Relaxed structures from a DFT study of ZnO (P63mc); wurtzite structure, in uniaxial strain normal to (11-20)

They can include metastable forms, forms that only their symmetry keeps from distorting, and reference structures, such as a clean host or a free molecule. Many lattices were held, and may come from another functional.

The crystal (ZnO), relaxed in r2SCAN with its uniaxial tensile strain held at 1.2% and no other strain:
{"group": "Cmc2_1", "cell": {"a": 3.279, "b": 5.612, "c": 5.217}, "sites": [["O", "4a", 0, 0.3319, 0.6209], ["Zn", "4a", 0, 0.3328, 0.0021]]}

The crystal (ZnO), relaxed in r2SCAN with its uniaxial tensile strain held at 3% and no other strain:
{"group": "Cmc2_1", "cell": {"a": 3.337, "b": 5.612, "c": 5.217}, "sites": [["O", "4a", 0, 0.3303, 0.6198], ["Zn", "4a", 0, 0.3316, 0.0032]]}

The crystal (ZnO), relaxed in r2SCAN with its uniaxial tensile strain held at 6% and no other strain:
{"group": "Cmc2_1", "cell": {"a": 3.434, "b": 5.612, "c": 5.217}, "sites": [["O", "4a", 0, 0.3265, 0.6183], ["Zn", "4a", 0, 0.3312, 0.0047]]}

The crystal (ZnO), relaxed in r2SCAN with its uniaxial tensile strain held at 9% and no other strain:
{"group": "Cmc2_1", "cell": {"a": 3.532, "b": 5.612, "c": 5.217}, "sites": [["O", "4a", 0, 0.1758, 0.1171], ["Zn", "4a", 0, 0.1698, 0.5059]]}

The crystal (ZnO), relaxed in r2SCAN with its uniaxial tensile strain held at 12% and no other strain:
{"group": "Cmc2_1", "cell": {"a": 3.629, "b": 5.612, "c": 5.217}, "sites": [["O", "4a", 0, 0.3219, 0.6167], ["Zn", "4a", 0, 0.3303, 0.0063]]}

The crystal (ZnO), relaxed in r2SCAN with its uniaxial tensile strain held at 15% and no other strain:
{"group": "Cmc2_1", "cell": {"a": 3.726, "b": 5.612, "c": 5.217}, "sites": [["O", "4a", 0, 0.3196, 0.6168], ["Zn", "4a", 0, 0.3318, 0.0062]]}

The crystal (ZnO), relaxed in r2SCAN with its uniaxial tensile strain held at 18% and no other strain:
{"group": "Cmc2_1", "cell": {"a": 3.823, "b": 5.612, "c": 5.217}, "sites": [["O", "4a", 0, 0.3191, 0.6176], ["Zn", "4a", 0, 0.3335, 0.0054]]}

The crystal (ZnO), relaxed in r2SCAN with its uniaxial tensile strain held at 21% and no other strain:
{"group": "Cmc2_1", "cell": {"a": 3.92, "b": 5.612, "c": 5.217}, "sites": [["O", "4a", 0, 0.3188, 0.6188], ["Zn", "4a", 0, 0.3361, 0.0042]]}

The crystal (ZnO), relaxed in r2SCAN with its uniaxial tensile strain held at 27% and no other strain:
{"group": "Cmc2_1", "cell": {"a": 4.115, "b": 5.612, "c": 5.217}, "sites": [["O", "4a", 0, 0.3175, 0.6225], ["Zn", "4a", 0, 0.3459, 0.0005]]}

The crystal (ZnO), relaxed in r2SCAN with its uniaxial tensile strain held at 24% and no other strain:
{"group": "Cmc2_1", "cell": {"a": 4.018, "b": 5.612, "c": 5.217}, "sites": [["O", "4a", 0, 0.1819, 0.1204], ["Zn", "4a", 0, 0.1595, 0.5026]]}

The crystal (ZnO), relaxed in PBEsol with its uniaxial tensile strain held at 1.2% and no other strain:
{"group": "Cmc2_1", "cell": {"a": 3.27, "b": 5.597, "c": 5.217}, "sites": [["O", "4a", 0, 0.3319, 0.6213], ["Zn", "4a", 0, 0.3328, 0.0017]]}

The crystal (ZnO), relaxed in PBEsol with its uniaxial tensile strain held at 3% and no other strain:
{"group": "Cmc2_1", "cell": {"a": 3.328, "b": 5.597, "c": 5.217}, "sites": [["O", "4a", 0, 0.3299, 0.6202], ["Zn", "4a", 0, 0.3318, 0.0028]]}

The crystal (ZnO), relaxed in PBEsol with its uniaxial tensile strain held at 6% and no other strain:
{"group": "Cmc2_1", "cell": {"a": 3.425, "b": 5.597, "c": 5.217}, "sites": [["O", "4a", 0, 0.3268, 0.6186], ["Zn", "4a", 0, 0.3307, 0.0044]]}

The crystal (ZnO), relaxed in PBEsol with its uniaxial tensile strain held at 9% and no other strain:
{"group": "Cmc2_1", "cell": {"a": 3.522, "b": 5.597, "c": 5.217}, "sites": [["O", "4a", 0, 0.3238, 0.6176], ["Zn", "4a", 0, 0.3302, 0.0054]]}

The crystal (ZnO), relaxed in PBEsol with its uniaxial tensile strain held at 12% and no other strain:
{"group": "Cmc2_1", "cell": {"a": 3.619, "b": 5.597, "c": 5.217}, "sites": [["O", "4a", 0, 0.3211, 0.6171], ["Zn", "4a", 0, 0.3309, 0.0059]]}

The crystal (ZnO), relaxed in PBEsol with its uniaxial tensile strain held at 15% and no other strain:
{"group": "Cmc2_1", "cell": {"a": 3.716, "b": 5.597, "c": 5.217}, "sites": [["O", "4a", 0, 0.3195, 0.6172], ["Zn", "4a", 0, 0.3318, 0.0058]]}

The crystal (ZnO), relaxed in PBEsol with its uniaxial tensile strain held at 18% and no other strain:
{"group": "Cmc2_1", "cell": {"a": 3.813, "b": 5.597, "c": 5.217}, "sites": [["O", "4a", 0, 0.3187, 0.6183], ["Zn", "4a", 0, 0.3345, 0.0047]]}

The crystal (ZnO), relaxed in PBEsol with its uniaxial tensile strain held at 24% and no other strain:
{"group": "Cmc2_1", "cell": {"a": 4.007, "b": 5.597, "c": 5.217}, "sites": [["O", "4a", 0, 0.3173, 0.6215], ["Zn", "4a", 0, 0.343, 0.0015]]}

The crystal (ZnO), relaxed in PBEsol with its uniaxial tensile strain held at 27% and no other strain:
{"group": "Cmc2_1", "cell": {"a": 4.104, "b": 5.597, "c": 5.217}, "sites": [["O", "4a", 0, 0.316, 0.6238], ["Zn", "4a", 0, 0.3489, 0.9992]]}

The crystal (ZnO), relaxed in PBEsol with its uniaxial tensile strain held at 21% and no other strain:
{"group": "Cmc2_1", "cell": {"a": 3.91, "b": 5.597, "c": 5.217}, "sites": [["O", "4a", 0, 0.3178, 0.6195], ["Zn", "4a", 0, 0.3383, 0.0035]]}

The crystal (ZnO), relaxed in RPBE with its uniaxial tensile strain held at 1.2% and no other strain:
{"group": "Cmc2_1", "cell": {"a": 3.36, "b": 5.75, "c": 5.356}, "sites": [["O", "4a", 0, 0.1681, 0.1212], ["Zn", "4a", 0, 0.167, 0.5018]]}

The crystal (ZnO), relaxed in RPBE with its uniaxial tensile strain held at 3% and no other strain:
{"group": "Cmc2_1", "cell": {"a": 3.419, "b": 5.75, "c": 5.356}, "sites": [["O", "4a", 0, 0.1699, 0.1203], ["Zn", "4a", 0, 0.1678, 0.5027]]}

The crystal (ZnO), relaxed in RPBE with its uniaxial tensile strain held at 6% and no other strain:
{"group": "Cmc2_1", "cell": {"a": 3.519, "b": 5.75, "c": 5.356}, "sites": [["O", "4a", 0, 0.1728, 0.1191], ["Zn", "4a", 0, 0.1683, 0.5039]]}

The crystal (ZnO), relaxed in RPBE with its uniaxial tensile strain held at 9% and no other strain:
{"group": "Cmc2_1", "cell": {"a": 3.619, "b": 5.75, "c": 5.356}, "sites": [["O", "4a", 0, 0.3246, 0.6184], ["Zn", "4a", 0, 0.3318, 0.0046]]}

The crystal (ZnO), relaxed in RPBE with its uniaxial tensile strain held at 12% and no other strain:
{"group": "Cmc2_1", "cell": {"a": 3.718, "b": 5.75, "c": 5.356}, "sites": [["O", "4a", 0, 0.1775, 0.1186], ["Zn", "4a", 0, 0.1669, 0.5044]]}

The crystal (ZnO), relaxed in RPBE with its uniaxial tensile strain held at 15% and no other strain:
{"group": "Cmc2_1", "cell": {"a": 3.818, "b": 5.75, "c": 5.356}, "sites": [["O", "4a", 0, 0.1787, 0.1194], ["Zn", "4a", 0, 0.1648, 0.5036]]}

The crystal (ZnO), relaxed in RPBE with its uniaxial tensile strain held at 18% and no other strain:
{"group": "Cmc2_1", "cell": {"a": 3.917, "b": 5.75, "c": 5.356}, "sites": [["O", "4a", 0, 0.3206, 0.621], ["Zn", "4a", 0, 0.3389, 0.002]]}

The crystal (ZnO), relaxed in RPBE with its uniaxial tensile strain held at 24% and no other strain:
{"group": "Cmc2_1", "cell": {"a": 4.116, "b": 5.75, "c": 5.356}, "sites": [["O", "4a", 0, 0.1809, 0.1253], ["Zn", "4a", 0, 0.1494, 0.4977]]}

The crystal (ZnO), relaxed in RPBE with its uniaxial tensile strain held at 21% and no other strain:
{"group": "Cmc2_1", "cell": {"a": 4.017, "b": 5.75, "c": 5.356}, "sites": [["O", "4a", 0, 0.3198, 0.6228], ["Zn", "4a", 0, 0.3443, 0.0002]]}
